When Co8Y3LaP8 in No. 123 is calculated with DFT (r2SCAN), the zz component of the La electric-field-gradient tensor in its principal axis system is -2.56 ×10²¹ V/m², the asymmetry parameter of the electric field gradient at La is 0.00, the La NQCC (absolute value) is 12.7 MHz and the highest NQR transition frequency for La is 2.73 MHz.